Simulation summary

[DFT-LDA] In3Al2PAs4 (space group Cm), neutral P-on-As antisite (next to 1 Al and 3 In), 30-atom cell, from the pure elements: ΔEf = -0.16 eV